Calculated properties

## amorphous InGaZnO4 with 6.9 OH per nm², reaction Mo(PhEt)2 → Mo(PhEt)* + PhEt (Mo(PhEt)2 = bis(ethylbenzene)molybdenum), 1.16 nm² cell, gas at 10 Pa
transition-state theory on rev-vdW-DF2//r2SCAN+rVV10 results
remark: this method missed its lab check on sticking probabilities; a lower path may exist; an electron probably moves on adsorption; crowded by its periodic images; one patch of a glass that a learned potential made; the slab has a lower form
log10 of the net rate per site in s⁻¹, ignoring competing reactions (150 °C): -5.8
log10 of the net rate per site in s⁻¹, ignoring competing reactions (250 °C): -4.9
log10 of the net rate per site in s⁻¹, ignoring competing reactions (350 °C): -4.2
log10 of the net rate per site in s⁻¹, ignoring competing reactions (450 °C): -3.8

## Co native oxide surface model: wurtzite CoO(0001), 5.7 OH/nm², all bridging, reaction O-H* + HfCp2Me2 → O-Hf(C5H5)2Me* + CH4 (HfCp2Me2 = bis(cyclopentadienyl)dimethylhafnium), 1.40 nm² supercell, gas pressure 10 Pa
transition-state theory on HSE06-D3(BJ)//r2SCAN+rVV10 results
remark: r2SCAN+rVV10 missed its lab check on sticking probabilities; an approximate top, which may be no true saddle; the saddle covers only part of the step
log10 of the net rate per site in s⁻¹, ignoring competing reactions (150 °C): 0.8
log10 of the net rate per site in s⁻¹, ignoring competing reactions (250 °C): 0.2
log10 of the net rate per site in s⁻¹, ignoring competing reactions (350 °C): -0.2
log10 of the net rate per site in s⁻¹, ignoring competing reactions (450 °C): -0.5

## clean Ru(0001) surface, reaction RuO4 → RuO3* + O* at a full inhibitor layer of (dimethylamino)dimethyl(octyl)silane (bound by SiMe2(nOct)(NMe2) → SiC12H28N* + ½ H2; 1.9 per nm²), less one molecule per cell,, 1.57 nm² supercell, gas pressure 10 Pa
transition-state theory on r2SCAN+rVV10 results
remark: not checked against measurements; the reference layer relaxed to a lower form; with estimated vibrations
log10 of the net rate per site in s⁻¹, ignoring competing reactions (150 °C): 4.3
log10 of the net rate per site in s⁻¹, ignoring competing reactions (250 °C): 4.3
log10 of the net rate per site in s⁻¹, ignoring competing reactions (350 °C): 4.2

## clean TiN(100) surface, reaction [C4H10Si]H* + MoCl5 → [C4H10Si]MoCl4* + HCl at a full inhibitor layer of butylsilane (bound by SiH3(nBu) → SiC4H11* + ½ H2; 5.6 per nm²), less one molecule per cell,, 1.78 nm² supercell, gas pressure 10 Pa
transition-state theory on r2SCAN+rVV10 results
remark: not checked against measurements; a lower path may exist; from a constrained structure, not a true saddle; other bonds change too; the adsorbed precursor is ionized, so this holds only at about one per cell; the true top may be higher; with estimated vibrations
log10 of the net rate per site in s⁻¹, ignoring competing reactions (250 °C): -21.7
log10 of the net rate per site in s⁻¹, ignoring competing reactions (400 °C): -17.4
log10 of the net rate per site in s⁻¹, ignoring competing reactions (550 °C): -14.6